r2SCAN+rVV10 predicts that tetragonal La2Pt2Te (#127) has a per-atom electron population of the occupied La(5d) states of 2.1, an occupied La 5d band center relative to the Fermi level of -3.20 eV, a per-atom electron population of the occupied La(4f) states of 0.2, an occupied La 4f band center relative to the Fermi level of -2.36 eV, a per-atom electron population of the occupied Pt(5d) states of 9.0 and an occupied Pt 5d band center relative to the Fermi level of -3.25 eV.
r2SCAN predicts that trigonal La3Ag2Al (#164) has a per-atom electron population of the occupied La(5d) states of 2.2, an occupied La 5d band center relative to the Fermi level of -1.76 eV, a per-atom electron population of the occupied La(4f) states of 0.1, an occupied La 4f band center relative to the Fermi level of -1.34 eV, a per-atom electron population of the occupied Ag(4d) states of 9.7 and an occupied Ag 4d band center relative to the Fermi level of -5.03 eV.